Computed values

Crystal  System  Method  Substitution energy [eV]
skutterudite EuFe4P12  Cr substituting for Fe, 1/8 substitution  DFT (PBEsol)  1.44